With DFT (LDA), we obtain for Ti-substituted Pca2₁ HfO2, 18.8% of cation sites (0 GPa, one Hf26Ti6O64 quasirandom supercell, spatially uniform +P to −P switching, cross-plane oxygen motion through Pbcm) (remark: not checked against measurements) a ferroelectric switching barrier of 115.7 meV per formula unit, an energy difference between the reversed and initial states at fixed dopant positions of -1.3 meV per formula unit and a P_sp (half the switching charge along c) of 67.7 μC/cm2.
With HSE06 on r2SCAN+rVV10 geometries, we obtain for Ce-substituted Pca2₁ ZrO2, 6.25% of cation sites ((111) epitaxial film, biaxial strain of +2%, alloy modelled by one Zr30Ce2O64 SQS, spatially uniform switching where the spacer layers turn polar and the polar layers turn into spacers) (remark: not checked against measurements) a ferroelectric switching barrier of 19.3 meV per formula unit.
Calculations on polar orthorhombic (Pca21) Hf0.5Zr0.5O2 with Nb on 12.5% of the cation sites and N on 6.25% of the anion sites (stress-free, one quasi-random Hf14Zr14Nb4O60N4 cell, uniform polarization reversal with oxygen crossing the cation planes, through Pbcm) with DFT (LDA) (remark: not checked against measurements) yield a ferroelectric switching barrier of 133.3 meV per formula unit, an energy difference between the reversed and initial states at fixed dopant positions of 5.5 meV per formula unit and a P_sp (half the switching charge along c) of 66.1 μC/cm2.
Calculations on wurtzite AlN with 8.33% Sc on the cation sublattice ((0001) thin film, -3% epitaxial strain, one Al44Sc4N48 SQS supercell, lowest unconstrained path found for ferroelectric switching of 48 f.u.) with DFT (LDA) (remark: not checked against measurements) yield a ferroelectric switching barrier of 94.4 meV per formula unit.
With DFT-PBEsol, we obtain for wurtzite Al0.67Sc0.33N alloyed with Mg at 2.08% of the metal sites and O at 2.08% of the non-metal sites (zero stress, single Al31Sc16MgN47O SQS, lowest-energy unconstrained switching path found, 48 f.u. reversed) (remark: not checked against measurements) a ferroelectric switching barrier of 63.8 meV per formula unit.
With r2SCAN+rVV10, we obtain for ZrO2:Y (Pca2₁, 6.25% cation-site substitution, 1.56% of O sites vacant for charge balance) ((111) epitaxial film, biaxial strain of -2%, alloy modelled by one Zr30Y2O63 SQS, spatially uniform switching where the spacer layers turn polar and the polar layers turn into spacers) (remark: not checked against measurements) a ferroelectric switching barrier of 32.2 meV per formula unit, an energy difference between the reversed and initial states at fixed dopant positions of 19.0 meV per formula unit, a P_sp (half the switching charge along c) of 52.0 μC/cm2 and a spontaneous polarization along the film normal of 31.0 μC/cm2.
Calculations on wurtzite GaN with 33.3% Sc on the cation sublattice ((0001) thin film, -3% epitaxial strain, one Ga32Sc16N48 SQS supercell, lowest unconstrained path found for ferroelectric switching of 48 f.u.) with HSE06 on r2SCAN+rVV10 geometries (remark: not checked against measurements) yield a ferroelectric switching barrier of 81.6 meV per formula unit.
Calculations on wurtzite GaN alloyed with Zn and Ti at 8.33% and 8.33% of the cation sites, respectively (fully relaxed, one Ga40Zn4Ti4N48 SQS, uniform switching through the layered hexagonal (P6_3/mmc) structure) with r2SCAN+rVV10 (remark: not checked against measurements) yield a ferroelectric switching barrier of 373.6 meV per formula unit, an energy difference between the reversed and initial states at fixed dopant positions of 1.7 meV per formula unit and a P_sp (half the switching charge along c) of 131.8 μC/cm2.
With r2SCAN+rVV10, we obtain for wurtzite AlN with Sc on 27.1% of the cation sites (stress-free, one quasi-random Al35Sc13N48 cell, lowest unconstrained path found for polarization reversal in 48 formula units) (remark: not checked against measurements) a ferroelectric switching barrier of 73.4 meV per formula unit.
Calculations on Ce-substituted Pca2₁ HfO2, 6.25% of cation sites ((001) thin film, 0% epitaxial strain, one Hf30Ce2O64 SQS supercell, lowest unconstrained path found for ferroelectric switching of 32 f.u.) with DFT-r2SCAN (remark: not checked against measurements) yield a ferroelectric switching barrier of 39.2 meV per formula unit.
Calculations on Ti-substituted Pca2₁ HfO2, 6.25% of cation sites ((111) film, +1% biaxial strain, Hf30Ti2O64 SQS cell, homogeneous polarization switching via the tetragonal phase) with DFT (LDA) (remark: not checked against measurements; the tetragonal structure is distorted) yield a ferroelectric switching barrier of 74.5 meV per formula unit, an energy difference between the reversed and initial states at fixed dopant positions of 3.4 meV per formula unit and a P_sp (half the switching charge along c) of 55.1 μC/cm2.
With r2SCAN+rVV10, we obtain for polar orthorhombic (Pca21) Hf0.5Zr0.5O2 with Al on 6.25% of the cation sites and compensating vacancies on 1.56% of the O sites ((001) film at 0% biaxial strain, one quasi-random Hf15Zr15Al2O63 cell, lowest unconstrained path found for polarization reversal in 32 formula units) (remark: not checked against measurements; the saddle is unconfirmed) a ferroelectric switching barrier of 23.7 meV per formula unit.
Calculations on ZrO2:Gd (Pca2₁, 6.25% cation-site substitution, 1.56% of O sites vacant for charge balance) ((001) film, -2% biaxial strain, Zr30Gd2O63 SQS cell, homogeneous polarization switching via the tetragonal phase) with DFT (LDA) (remark: not checked against measurements) yield a ferroelectric switching barrier of 20.7 meV per formula unit, an energy difference between the reversed and initial states at fixed dopant positions of 19.9 meV per formula unit and a P_sp (half the switching charge along c) of 41.5 μC/cm2.
With HSE06 on r2SCAN+rVV10 geometries, we obtain for wurtzite AlN with 50% Ga on the cation sublattice (fully relaxed, one Al24Ga24N48 SQS, uniform switching through the layered hexagonal (P6_3/mmc) structure) (remark: not checked against measurements) a ferroelectric switching barrier of 393.9 meV per formula unit.
Calculations on Sn-substituted Pca2₁ ZrO2, 18.8% of cation sites (zero stress, single Zr26Sn6O64 SQS cell, homogeneous polarization switching with polar and spacer layers interchanged) with r2SCAN+rVV10 (remark: not checked against measurements) yield a ferroelectric switching barrier of 35.3 meV per formula unit, an energy difference between the reversed and initial states at fixed dopant positions of -4.8 meV per formula unit and a P_sp (half the switching charge along c) of 43.0 μC/cm2.
With HSE06 on r2SCAN+rVV10 geometries, we obtain for wz-GaN with Zr and compensating vacancies on 18.8% and 6.25% of the cation lattice sites, respectively (fully relaxed, one Ga36Zr9N48 SQS, uniform switching through the layered hexagonal (P6_3/mmc) structure) (remark: not checked against measurements; includes an atom's hop to another site) a ferroelectric switching barrier of 299.1 meV per formula unit.
With DFT-r2SCAN, we obtain for HfO2, polar orthorhombic phase (Pca21) ((111) film, biaxial strain ε = +3%, uniform switching, tetragonal pathway) (remark: not checked against measurements; the tetragonal structure is no minimum here, so the path may pass by others) a ferroelectric switching barrier of 52.6 meV per formula unit and a P_sp (half the switching charge along c) of 41.3 μC/cm2.
With DFT-r2SCAN, we obtain for AlN (wurtzite), Sc content 16.7% of all cation sites, adjacent basal planes filled in turn by Sc (zero stress, Al40Sc8N48 supercell, homogeneous polarization switching via the layered hexagonal phase) (remark: not checked against measurements) a ferroelectric switching barrier of 168.1 meV per formula unit and an energy difference between the reversed and initial states at fixed dopant positions of -0.1 meV per formula unit.
With DFT-r2SCAN, we obtain for Hf0.5Zr0.5O2:Er (Pca2₁, 6.25% cation-site substitution, 1.56% of O sites vacant for charge balance) (zero stress, single Hf15Zr15Er2O63 SQS cell, homogeneous polarization switching with polar and spacer layers interchanged) (remark: not checked against measurements) a ferroelectric switching barrier of 48.4 meV per formula unit, an energy difference between the reversed and initial states at fixed dopant positions of 15.0 meV per formula unit and a P_sp (half the switching charge along c) of 46.9 μC/cm2.
Calculations on polar orthorhombic Hf0.5Zr0.5O2 (space group Pca2_1) with 6.25% of the cations replaced by Ca and 6.25% by W (zero stress, single Hf14Zr14Ca2W2O64 SQS, lowest-energy unconstrained switching path found, 32 f.u. reversed) with DFT-r2SCAN (remark: not checked against measurements) yield a ferroelectric switching barrier of 18.3 meV per formula unit.
Calculations on wurtzite Al0.75Sc0.25N with 16.7% In on the cation sublattice (fully relaxed, one Al28Sc12In8N48 SQS, uniform switching through the layered hexagonal (P6_3/mmc) structure) with HSE06 on r2SCAN+rVV10 geometries (remark: not checked against measurements) yield a ferroelectric switching barrier of 177.7 meV per formula unit.
With DFT-r2SCAN, we obtain for Hf0.5Zr0.5O2:Ga (Pca2₁, 6.25% cation-site substitution, 1.56% of O sites vacant for charge balance) ((111) film, -1% biaxial strain, Hf15Zr15Ga2O63 SQS cell, homogeneous polarization switching via Pbcm with O crossing the cation planes) (remark: not checked against measurements) a ferroelectric switching barrier of 146.6 meV per formula unit, an energy difference between the reversed and initial states at fixed dopant positions of 6.3 meV per formula unit and a P_sp (half the switching charge along c) of 72.4 μC/cm2.
With DFT (LDA), we obtain for polar orthorhombic ZrO2 (space group Pca2_1) with 6.25% of the cations replaced by Y and 6.25% by Nb (0 GPa, one Zr28Y2Nb2O64 quasirandom supercell, spatially uniform +P to −P switching, tetragonal pathway) (remark: not checked against measurements; probably an upper bound) a ferroelectric switching barrier of 29.8 meV per formula unit.
With DFT-r2SCAN, we obtain for Ti-substituted Pca2₁ ZrO2, 6.25% of cation sites ((111) film, -1% biaxial strain, Zr30Ti2O64 SQS cell, homogeneous polarization switching via Pbcm with O crossing the cation planes) (remark: not checked against measurements) a ferroelectric switching barrier of 123.5 meV per formula unit, an energy difference between the reversed and initial states at fixed dopant positions of -2.4 meV per formula unit and a P_sp (half the switching charge along c) of 68.8 μC/cm2.